Computed values

BBrCaF4 in R3m; r²SCAN; net magnetic moment 0.00 μB per atom
Gd2Cr2C3 in C2/m; r²SCAN; net magnetic moment 1.80 μB per atom
AlFeH6Li in R3; r²SCAN; net magnetic moment 0.00 μB per atom
K2MgSe4Ti in Fddd; GGA-PBE; net magnetic moment 0.00 μB per atom
Tl3SnCl5 in C2/m; r2SCAN+rVV10; net magnetic moment 0.00 μB per atom
CLuMn2Si2 in P4/mmm; r²SCAN; net magnetic moment 0.00 μB per atom
MnFe5Pt2 in P-4m2; r²SCAN; net magnetic moment 2.37 μB per atom
HfAsH in P63/mmc; GGA-PBE; net magnetic moment 0.00 μB per atom
FeGa2NiZr2 in Pmn21; GGA-PBE; net magnetic moment 0.00 μB per atom
Na3LiBe2F8 in P-3m1; r²SCAN; net magnetic moment 0.00 μB per atom
BeAlB in F-43m; r2SCAN+rVV10; net magnetic moment 0.00 μB per atom
K2TiBr6 in P21/c; GGA-PBE; net magnetic moment 0.00 μB per atom
Cl3FeRb in Cmmm; r2SCAN+U+rVV10; net magnetic moment 0.00 μB per atom
Pb2S4ScTl in Cmmm; r2SCAN+rVV10; net magnetic moment 0.00 μB per atom
CsBa2IO6 in P4/nmm; GGA-PBE; net magnetic moment 0.00 μB per atom
LiBaInAs2 in I-4m2; r2SCAN+rVV10; net magnetic moment 0.00 μB per atom
Cl6Mn2Ni in P2/m; r2SCAN+U+rVV10 (remark: the magnetic order is undecided); net magnetic moment 0.89 μB per atom
BaMgAu in Pnma; GGA-PBE; net magnetic moment 0.00 μB per atom
LuFeCo in Cmcm; r²SCAN; net magnetic moment 1.13 μB per atom
AlLa in Cmcm; r²SCAN; net magnetic moment 0.00 μB per atom
AgBiS2 in Pnnm; r2SCAN+D4; net magnetic moment 0.00 μB per atom
Br4LuRb in I41/a; GGA-PBE; net magnetic moment 0.00 μB per atom
HBO in I41md; r²SCAN; net magnetic moment 0.00 μB per atom
CsFHg in P4/nmm; r2SCAN+rVV10; net magnetic moment 0.00 μB per atom
B3 BeSe; HSE; net magnetic moment 0.00 μB per atom
CrMnO4Tl in Pmmn; r2SCAN+rVV10 (remark: the magnetic order is undecided); net magnetic moment 0.00 μB per atom
Li2MgP2Zn in P-4m2; r2SCANh; net magnetic moment 0.00 μB per atom
As7Sb in R3m; r2SCAN+rVV10; net magnetic moment 0.00 μB per atom
AlCsO4Ti in C2/m; r2SCAN+rVV10; net magnetic moment 0.00 μB per atom
Co2Na3O6Si in C2/m; r²SCAN; net magnetic moment 0.00 μB per atom
Mn7O12 in Im-3; r2SCAN+U; net magnetic moment 1.32 μB per atom
Ca2FeCrO6 in P21/c; r2SCAN+U; net magnetic moment 0.00 μB per atom